Calculated properties

Task: estimate the r²SCAN+U result for CaFeSn(PO4)3 (R3c, rhombohedral).
Answer: spin-spiral stabilization energy relative to the most stable collinear configuration 0.0 meV per magnetic atom, fraction of the spin-twist energy cost canceled by competing exchange interactions 0.00 %, deviation from collinearity of the nearest mutually rotated spins in the spin spiral 0.00 degrees and spin-spiral rotation angle per unit length 0 ° per nm

Task: estimate the r2SCAN result for MnFe8 (I4/mmm, tetragonal).
Answer: spin-spiral stabilization energy relative to the most stable collinear configuration 0.0 meV per magnetic atom, fraction of the spin-twist energy cost canceled by competing exchange interactions 45 %, deviation from collinearity of the nearest mutually rotated spins in the spin spiral 0.00 degrees and spin-spiral rotation angle per unit length 0 ° per nm